Calculated properties

We ran DFT (r2SCAN) on α-Na2S2 (P-62m) and found that its highest lattice vibrational frequency is 482 cm⁻¹, its average phonon frequency is 177 cm⁻¹, its equivalent Debye temperature for the first phonon frequency moment is 339 K, its width of the widest forbidden frequency range between phonon bands is 186 cm⁻¹, its ZPVE is 32.8 meV/atom and its specific heat at constant volume at 298 K is 0.842 J/g·K.
We ran DFT (r2SCAN) on BiRh3O6 (Cmmm) and found that its rms displacement of Bi along the a axis at 298 K is 0.092 Å, its b-axis RMS displacement of Bi at 298 K is 0.078 Å, its r.m.s. amplitude of thermal vibration of Bi along the c-axis at T = 298 K is 0.059 Å, its rms displacement of Rh along the a axis at 298 K is 0.049 Å, its b-axis RMS displacement of Rh at 298 K is 0.051 Å and its r.m.s. amplitude of thermal vibration of Rh along the c-axis at T = 298 K is 0.061 Å.
We ran r²SCAN with spin–orbit coupling on electrons in SnGeO3 (P21/c) and found that its thermopower S with 1e+18 carriers/cm³ at 600 K is -523 μV/K, its thermopower S with 1e+19 carriers/cm³ at 600 K is -327 μV/K, its thermopower S with 1e+20 carriers/cm³ at 600 K is -148 μV/K and its thermopower S with 1e+21 carriers/cm³ at 600 K is -51 μV/K.
When RhAuZn2 (P4/mmm, no. 123) is calculated with DFT (r2SCAN), the plasma energy ħω_p is 4.8 eV, the Fermi-surface rms of the electron group velocity is 0.86 ×10⁶ m/s, the logarithmic average phonon frequency ω_log is 13 meV, the root-mean-square phonon energy ħω_2 weighted by electron–phonon coupling is 15 meV, the electron-phonon coupling constant λ times mean square phonon energy is 36 meV² and the phonon energy ħω where cumulative λ(ω) reaches λ/2 is 13 meV.
When CsAgO (I4/mmm, no. 139) is calculated with r²SCAN+rVV10 and r²SCAN, the frequency ω of the strongest infrared-active mode is 504 cm⁻¹, the IR intensity of the most intense mode is 525 km/mol, the IR intensity summed over all modes is 702 km/mol and the maximum polar LO phonon wavenumber is 545 cm⁻¹.
When AgC2N3 (Pnma, no. 62) is calculated with r²SCAN+rVV10, the nearest-neighbour C–N distance is 1.17 Å and the nearest-neighbour Ag–N distance is 2.08 Å.
When free holes in tetragonal PbTiO3 is calculated with PBEsol on HSE06 bands with spin–orbit coupling, the 300 K effective mass for conductivity calculations is 0.58 m_e, the multivalley density of states effective mass (300 K) is 1.0 m_e, the effective density of states (300 K) is 2.6 ×10¹⁹ per cm³, the model-predicted Seebeck coefficient α at a doping level of 1e18 cm⁻³ and T = 300 K is 440 μV/K, the high-frequency dielectric constant is 5.60 and the static dielectric constant ε0 is 41.9.
We ran DFT (r2SCAN) on A15 Mo3Ga (Pm-3n) and found that its root-mean-square displacement of Mo along one axis at 298 K is 0.053 Å and its root-mean-square displacement of Ga along one axis at 298 K is 0.062 Å.
When Pb6Se5 (C2/m) is calculated with HSE06 with spin–orbit coupling, the Seebeck coeff. (intrinsic, 3rd most conductive direction, 300 K) is -69 μV/K, the Seebeck coeff. (intrinsic, 3rd most conductive direction, 600 K) is -97 μV/K and the Seebeck coeff. (intrinsic, 3rd most conductive direction, 900 K) is -101 μV/K.
We ran DFT (r2SCAN) on the manganese 2p core state in MnFe2PtN (P4/mmm, no. 123) (reference: ferromagnetic MnP, in space group 62) and found that its binding energy below the Fermi energy is 638.87 eV, its BE shift is 0.17 eV, its core-level binding energy shift due to initial-state effects is -0.45 eV and its core-level shift due to final-state effects is 0.63 eV.
When Ag2InAlSe4 (I-4, no. 82) is calculated with r²SCAN+rVV10 and r²SCAN, the Froehlich coupling parameter of the electron polaron is 0.326, the electron-polaron binding energy Eb is 8.5 meV, the polaron mass for electrons is 0.13 m_e, the Fröhlich electron-phonon coupling parameter for holes is 0.784, the h⁺ polaron binding energy is 20 meV and the average longitudinal optical (LO) phonon energy is 26 meV.
We ran hybrid DFT (HSE06) on BaMnAlF7 (C2/c, no. 15) and found that its high-frequency dielectric constant is 2.23, its refractive index (RI) is 1.49, its birefringence Δn is 0.005, its normal-incidence reflectivity from ε∞ is 0.039 and its electronic polarizability αe is 8.97 Å³ per formula unit.